Within r2SCAN+rVV10 on rescaled PBEsol geometries, triangular 10-atom Ru islands on the (0001) surface of Ru (P6₃/mmc) (6×6 cell, unreconstructed, 1 ML high in bulk stacking, all A-step edges (square microfacets) vs. all B-step edges (triangular microfacets)) (remark: not checked against measurements; includes the corners and the periodic images) is found to have an energy of the A-step island minus the B-step island's of 1395 meV and an energy of the A-step island minus the B-step island's (per atomic spacing of perimeter) of 104 meV.